Compound  Case  Theory  Remark  Result
CoCl on Co/Si-terminated CoSi(100) with 20.5 preadsorbed Co atoms/nm²  surface cell area 1.17 nm²  rev-vdW-DF2  -  nearest-neighbor distance from adsorbate Co to surface Co 2.25 Å; minimum adsorbate–surface Cl–Co distance 2.34 Å; Co–Cl bond distance in the adsorbate 2.31 Å
Co(CO)₄ adsorbed on the Co-precovered (17.6 nm⁻²), Al/Co-terminated (110) surface of CoAl  surface cell area 0.91 nm²  rev-vdW-DF2  an adsorbed state may be short-lived; it may split as it lands  nearest-neighbor distance from adsorbate Co to surface Co 2.38 Å; minimum adsorbate–surface C–Co distance 1.86 Å; minimum adsorbate–surface O–Co distance 2.07 Å; largest Co-C bond length inside the adsorbate 1.93 Å; largest C-O bond length inside the adsorbate 1.24 Å